First-principles data

tetragonal Pt5Cu (P4/mmm), lattice parameters set to Au5Cu values / PBEsol+SOC / calculated band gap 0.0 eV